Calculations on orthorhombic Pb3Si3Ge2 (No. 25) with r2SCAN+rVV10 (remark: doubtful: it includes the strain energy of another functional's geometry) yield an energy of mixing from Pb3Ge5 and Pb3Si5 in the Pmm2 structure of 19.46 meV/atom.